Simulation summary

S5Se2Sn4Te, free-standing 2D crystal by DFT-PBEsol => energy of mixing from Sn2S3Se and Sn2Te3Se as such sheets 12.93 meV/atom